DFT results

| Formula | Space group | Method | Remark | Result |
|---|---|---|---|---|
| hexagonal lithium phosphide | - | GGA-PBEsol | without LO-TO splitting | highest zone-center phonon frequency 492 cm⁻¹ |
| SrCd₂Ga₂ | #139 | GGA-PBEsol | - | formation energy -0.37 eV per atom |